Computed values

We ran DFT (r2SCAN) on the (11-20) surface of Ge3Si2C (space group P3m1) (5.5 Å film) and found that its mean nearest-neighbour (NN) spacing is 2.161 Å, its film thickness (nucleus to nucleus) is 4.774 Å and its minimum interatomic distance is 1.597 Å.
We ran DFT (r2SCAN) on a (001)-oriented surface of zirconium telluride Zr5Te4 (space group I4/m, no. 87) (5.7 Å film) and found that its mean nearest-neighbour (NN) spacing is 2.865 Å, its film thickness (nucleus to nucleus) is 4.302 Å and its minimum interatomic distance is 2.845 Å.
We ran DFT (r2SCAN) on a (10-10)-oriented surface of zirconium nickel germanide ZrNiGe (space group P6_3mc, no. 186) (3.5 Å film) and found that its mean nearest-neighbour (NN) spacing is 2.455 Å, its film thickness (nucleus to nucleus) is 2.228 Å and its minimum interatomic distance is 2.347 Å.
We ran DFT (PBEsol) on a (001)-oriented surface of nickel vanadium sulfide NiV2S4 (space group C2/m, no. 12) (10.4 Å film) and found that its mean nearest-neighbour (NN) spacing is 2.170 Å, its film thickness (nucleus to nucleus) is 9.850 Å and its minimum interatomic distance is 2.105 Å.
When a (001) film of BaMgS2 (about 9 Å thick (on the ordered crystal's own axes), with Sr for the outermost Ba) is calculated with DFT (PBEsol), the mean nearest-neighbour (NN) spacing is 2.612 Å, the thickness excluding van der Waals radii is 6.562 Å and the nearest-neighbour distance from a substitution site to the rest of the slab is 3.100 Å.
We ran DFT (r2SCAN) on Ag2AlBO4(100) (space group I-4, no. 82) (4.8 Å film) and found that its mean nearest-neighbour (NN) spacing is 1.648 Å, its film thickness (nucleus to nucleus) is 4.739 Å and its minimum interatomic distance is 1.416 Å.
We ran DFT (r2SCAN) on a (010)-oriented surface of yttrium copper oxide Y2Cu2O5 (space group C2/m, no. 12) (3.9 Å film) and found that its mean nearest-neighbour (NN) spacing is 1.936 Å, its film thickness (nucleus to nucleus) is 2.120 Å and its minimum interatomic distance is 1.835 Å.
When the (101) surface of Zr4CoPd (space group P4/mcc) (8.3 Å film) is calculated with DFT (r2SCAN), the mean nearest-neighbour (NN) spacing is 2.612 Å, the film thickness (nucleus to nucleus) is 6.925 Å and the minimum interatomic distance is 2.472 Å.
We ran DFT (r2SCAN) on intermetallic Sc3Pt2(10-10) (space group P-3m1, no. 164) (7.9 Å film) and found that its mean nearest-neighbour (NN) spacing is 2.637 Å, its film thickness (nucleus to nucleus) is 6.282 Å and its minimum interatomic distance is 2.606 Å.
When the (100) surface of alpha-VIr (space group Cmmm) (8.6 Å film) is calculated with DFT (r2SCAN), the mean nearest-neighbour (NN) spacing is 2.434 Å, the film thickness (nucleus to nucleus) is 7.917 Å and the minimum interatomic distance is 2.222 Å.
We ran DFT (r2SCAN) on intermetallic LaRuZn(10-10) (space group P-62m, no. 189) (12.0 Å film) and found that its mean nearest-neighbour (NN) spacing is 2.657 Å, its film thickness (nucleus to nucleus) is 11.15 Å and its minimum interatomic distance is 2.568 Å.
We ran DFT (r2SCAN) on a (100)-oriented surface of lanthanum palladium gallium silicide LaPdGa2Si (space group Imm2, no. 44) (6.3 Å film) and found that its mean nearest-neighbour (NN) spacing is 2.629 Å, its film thickness (nucleus to nucleus) is 4.712 Å and its minimum interatomic distance is 2.408 Å.
When intermetallic TiV2Ru(110) (space group F-43m, no. 216) (8.5 Å film) is calculated with DFT (r2SCAN), the mean nearest-neighbour (NN) spacing is 2.500 Å, the film thickness (nucleus to nucleus) is 6.516 Å and the minimum interatomic distance is 2.409 Å.
When a (010) surface slab of intermetallic Ru3Ga2Al (about 13 Å thick ({110} on the underlying cubic axes), with Si for the outermost Ga) is calculated with DFT (PBEsol), the mean nearest-neighbour (NN) spacing is 2.528 Å, the thickness excluding van der Waals radii is 10.49 Å and the nearest-neighbour distance from a substitution site to the rest of the slab is 2.444 Å.
We ran r²SCAN+rVV10 on an ultrathin sheet of Sn2SSe (space group Pmc2_1, no. 26) (2 layers) and found that its mean nearest-neighbour (NN) spacing is 2.649 Å, its thickness excluding van der Waals radii is 8.615 Å and its mean layer spacing is 5.681 Å.
When an ultrathin sheet of TaPtS2Se2 (space group Cm, no. 8) (2 layers) is calculated with r²SCAN+D3(BJ), the mean nearest-neighbour (NN) spacing is 2.440 Å, the thickness excluding van der Waals radii is 9.165 Å and the mean layer spacing is 5.959 Å.
When an ultrathin sheet of HgGaTeI (space group P3m1, no. 156) (2 layers) is calculated with HSE06+D3, the mean nearest-neighbour (NN) spacing is 2.667 Å, the thickness excluding van der Waals radii is 14.66 Å and the mean layer spacing is 9.161 Å.
We ran rVV10 on a sheet of NpO2F2 (space group R-3m) (1 layer) and found that its mean nearest-neighbour (NN) spacing is 2.042 Å, its thickness excluding van der Waals radii is 3.548 Å and its lattice parameter along the a axis is 4.235 Å.
We ran DFT (r2SCAN) on intermetallic Pd5Ni4(010) (space group Immm, no. 71) (8.0 Å film) and found that its mean nearest-neighbour (NN) spacing is 2.535 Å, its film thickness (nucleus to nucleus) is 6.802 Å and its minimum interatomic distance is 2.482 Å.
We ran hybrid DFT (HSE06) on the (100) surface of NaLiTe (space group P4/nmm) (9.0 Å film) and found that its mean nearest-neighbour (NN) spacing is 2.802 Å, its film thickness (nucleus to nucleus) is 6.578 Å and its minimum interatomic distance is 2.624 Å.
We ran DFT (PBEsol) on a (100) surface slab of MnGe4Se5 (about 9 Å thick, with Sn for the outermost Ge) and found that its mean nearest-neighbour (NN) spacing is 2.608 Å, its thickness excluding van der Waals radii is 8.007 Å and its nearest-neighbour distance from a substitution site to the rest of the slab is 2.745 Å.
We ran DFT (PBEsol) on intermetallic MnFePdNi(11-20) (space group P3m1, no. 156) (3.8 Å film) and found that its mean nearest-neighbour (NN) spacing is 2.418 Å, its film thickness (nucleus to nucleus) is 2.864 Å and its minimum interatomic distance is 2.318 Å.
We ran DFT (r2SCAN) on a (100)-oriented surface of barium iridium nickel silicide BaIrNiSi2 (space group I-4m2, no. 119) (8.0 Å film) and found that its mean nearest-neighbour (NN) spacing is 2.481 Å, its film thickness (nucleus to nucleus) is 6.025 Å and its minimum interatomic distance is 2.200 Å.
We ran DFT (r2SCAN) on intermetallic Mg6Ir2Ag(11-20) (space group P-3m1, no. 164) (9.1 Å film) and found that its mean nearest-neighbour (NN) spacing is 2.664 Å, its film thickness (nucleus to nucleus) is 7.432 Å and its minimum interatomic distance is 2.540 Å.
We ran DFT (PBEsol) on a (001)-oriented surface of uranium ruthenium carbide U2RuC2 (space group I4/mmm, no. 139) (18.5 Å film) and found that its mean nearest-neighbour (NN) spacing is 2.208 Å, its film thickness (nucleus to nucleus) is 16.63 Å and its minimum interatomic distance is 2.125 Å.
When a (100) film of CuNb2O6 (about 11 Å thick (on the ordered crystal's own axes), with Se for the outermost O) is calculated with DFT (PBEsol), the mean nearest-neighbour (NN) spacing is 1.936 Å, the thickness excluding van der Waals radii is 11.68 Å and the nearest-neighbour distance from a substitution site to the rest of the slab is 2.281 Å.
When a (11-20)-oriented surface of indium aluminum antimonide In3AlSb4 (space group P3m1, no. 156) (4.5 Å film) is calculated with hybrid DFT (HSE06), the mean nearest-neighbour (NN) spacing is 2.724 Å, the film thickness (nucleus to nucleus) is 2.981 Å and the minimum interatomic distance is 2.624 Å.
When a (10-10) surface slab of intermetallic MgYTl (about 13 Å thick, with In for the outermost Tl) is calculated with DFT (PBEsol), the mean nearest-neighbour (NN) spacing is 2.980 Å, the thickness excluding van der Waals radii is 11.62 Å and the nearest-neighbour distance from a substitution site to the rest of the slab is 2.925 Å.
We ran DFT (r2SCAN) on a (001)-oriented surface of calcium platinum germanide CaPtGe (space group P2_1/c, no. 14) (13.9 Å film) and found that its mean nearest-neighbour (NN) spacing is 2.586 Å, its film thickness (nucleus to nucleus) is 12.74 Å and its minimum interatomic distance is 2.377 Å.
We ran DFT (PBEsol) on HgAsP(11-20) (space group P3m1, no. 156) (5.2 Å film) and found that its mean nearest-neighbour (NN) spacing is 2.558 Å, its film thickness (nucleus to nucleus) is 3.659 Å and its minimum interatomic distance is 2.217 Å.
When AgCuTeO(100) (space group P4/nmm, no. 129) (5.6 Å film) is calculated with DFT (r2SCAN), the mean nearest-neighbour (NN) spacing is 2.312 Å, the film thickness (nucleus to nucleus) is 4.007 Å and the minimum interatomic distance is 1.872 Å.
When intermetallic Mg3ZnGa4(100) (space group Immm, no. 71) (7.5 Å film) is calculated with DFT (r2SCAN), the mean nearest-neighbour (NN) spacing is 2.676 Å, the film thickness (nucleus to nucleus) is 6.044 Å and the minimum interatomic distance is 2.567 Å.